We ran PBEsol ΔSCF on r2SCAN+rVV10 geometries on a surface Y atom (bonded to 3 O and 3 F; 1.0 Å below the surface's top heavy atom; one of 2 alike) of fluorinated bixbyite Y2O3(111), with 9.3 F per nm² (remark: its lab check passed, but had no case like this; one of several forms of this termination; its calibration, in a metal, may not carry over; less sure for a transition metal in a compound) and found that its Y 3d5/2 CEBE (vs. vacuum, calibrated to one measured line) is 162.23 eV.